Computed values

At the HSE06 level, C18H20N2O4S2 (space group P-1) shows a theoretical band gap of 3.9 eV.
At the HSE06 level, triclinic SrZnSn(PO₄)₂ (space group P-1) shows a theoretical band gap of 4.5 eV.
According to HSE06, monoclinic BaIn₂ZrCl₈ (space group P2/m) has a theoretical band gap of 2.6 eV.
At the HSE06 level, monoclinic RbVO₂(SeO₄)·3H₂O (space group P2₁) shows a theoretical band gap of 4.6 eV.
At the HSE06 level, triclinic C₃₂H₃₀Ag₂N₄O₈ (space group P-1) shows a theoretical band gap of 2.8 eV.
According to r²SCAN, Sc8SbTe3 (space group Pm) has a theoretical band gap of 0.0 eV.
According to HSE06, monoclinic CaMg₅Cl₁₂ (space group C2/m) has a theoretical band gap of 6.8 eV.
At the r²SCAN level, trigonal ordered CaNi₂Sn₀.₅Si₀.₅ (space group P-3m1) shows a theoretical band gap of 0.0 eV.
At the r²SCAN level, ScPd6Ag (space group P4/mmm) shows a theoretical band gap of 0.0 eV.
At the r²SCAN level, orthorhombic Li₃TcO₄ (space group Pmmn) shows a theoretical band gap of 1.6 eV.
According to r²SCAN, CrFe6Al3 (space group P21/m) has a theoretical band gap of 0.0 eV.
At the HSE06 level, orthorhombic K₂TlCdCl₅ (space group Immm) shows a theoretical band gap of 5.2 eV.